First-principles data

compound; space group; case; functional; volume change [%]
C3H12AlN; R3m; at 3 GPa; HSE06+D3; -16.54
Cu8Ge; I4/mmm; at 20 GPa; DFT (r2SCAN); -9.608
Fe2TeS6; P42/mnm; at 15 GPa; DFT (r2SCAN); -17.46
HfSnPtSe6; R3; at 2 GPa; HSE06+D3; -7.313
PI5 (phosphorus(V) iodide); P4/nmm, No. 129; under an applied pressure of 8 GPa; r2SCAN+D3(BJ); -22.92
AlB2N2P; P3m1, No. 156; under an applied pressure of 4 GPa; hybrid DFT (HSE06); -1.746
InBi3S6; R3m, No. 160; under an applied pressure of 1 GPa; r2SCAN+D3(BJ); -2.683
Al2Au2Ba; P4/nmm, No. 129; under an applied pressure of 0.5 GPa; DFT (r2SCAN); -0.690
CClN; I4mm, No. 107; under an applied pressure of 1.5 GPa; HSE06+D3; -15.90
In4GeS3; I4/mmm, No. 139; under an applied pressure of 0.5 GPa; DFT (r2SCAN); -0.725
Ga4NP3; P3m1; at 12 GPa; DFT (r2SCAN); -9.421
SnHfMoS6; P3m1; at 4 GPa; r2SCAN+rVV10; -8.021
In2WOF5; I4mm, No. 107; under an applied pressure of 3 GPa; DFT (r2SCAN); -12.06
CoSmSi; P4/nmm, No. 129; under an applied pressure of 3 GPa; DFT-PBEsol; -4.120
Ni7Ge2Si2; P3m1, No. 156; under an applied pressure of 6 GPa; DFT (r2SCAN); -2.961
Ti5Se4; I4/m, No. 87; under an applied pressure of 2.5 GPa; DFT (r2SCAN); -2.562
BiIn5Ag2Ni2; P3m1, No. 156; under an applied pressure of 0.5 GPa; DFT (r2SCAN); -0.716
Ga2Ti5N3; R-3m, No. 166; under an applied pressure of 6 GPa; DFT (r2SCAN); -3.007
Al4In3P4As3; R3m, No. 160; under an applied pressure of 1.5 GPa; hybrid DFT (HSE06); -1.921
AlMoO2; R-3m, No. 166; under an applied pressure of 16 GPa; DFT (r2SCAN); -6.329
GaIn7Te3Se5; P3m1, No. 156; under an applied pressure of 4.5 GPa; HSE06+D3; -12.67
Mg3AuRh4; I4_1/amd, No. 141; under an applied pressure of 2.5 GPa; DFT (r2SCAN); -1.589
Ga3In4P3As4; R3m, No. 160; under an applied pressure of 4.5 GPa; hybrid DFT (HSE06); -6.000
Ni2Cu4Al9; P-3m1; at 20 GPa; DFT (r2SCAN); -11.41